Computed values

With ωB97M-V//ωB97X-D3(BJ), we obtain for formation of the Cl⁺ fragment ion from gaseous BCl₂I⁺ by neutral loss of BClI (remark: not checked against measurements) a D(0 K) of 8.39 eV. With ωB97M-V//ωB97X-D3(BJ), we obtain for formation of the I⁺ fragment ion from gaseous SiF₃I⁺ by neutral loss of SiF₃ (remark: not checked against measurements) a D(0 K) of 3.44 eV.